When monoclinic MgMoO4 [P2_1/c, monoclinic] (temperature: 300) is calculated with r2SCAN+U, the phonon thermal conductivity in the c direction at 300 K from the BTE with r2SCAN+U force constants is 0.96 W m-1 K-1.

We ran DFT (r2SCAN) on monoclinic Sc6In4S13 [C2/m, monoclinic] and found that its computed minimum direct band gap is 1.67 eV.